DFT results

Formula; Symmetry; Case; Functional; Result
ordered WSSe0.5Te0.5; No. 156; -1% biaxial strain in the (0001) plane; rev-vdW-DF2; "E_strain 3.179 meV/atom; average in-plane stress (tensile positive) -2.461 GPa"
rock-salt YN; -; -1% uniaxial strain along [001]; PBEsol; "E_strain 1.492 meV/atom; stress along the uniaxial loading direction (positive for tension) -3.320 GPa"
Hg5ZnSe5Te; No. 143; +2% biaxial strain in the (0001) plane; OFR2; "E_strain 5.855 meV/atom; average in-plane stress (tensile positive) 1.591 GPa"
Ru4NiCu3Al8; Amm2; -1% biaxial strain in the (010) plane; PET-OMat-S (machine-learned potential); "E_strain 1.860 meV/atom; average in-plane stress (tensile positive) -2.241 GPa"